First-principles data

According to a dielectric-dependent hybrid + SOC, the YScO3/BiIn0.25Sc0.75O3 heterojunction, (001) orientation, at the in-plane lattice constant of AgNbO3 (remark: this method failed a lab check: barrier for electrons) has a CBO (BiIn0.25Sc0.75O3 − YScO3) of -2.196 eV.